Calculated properties

| Compound | Symmetry | Method | Calculated band gap [eV] | measured |
|---|---|---|---|---|
| LiF | P63mc | HSE | 10.1 | LiF (Fm-3m): band gap 14.2 eV |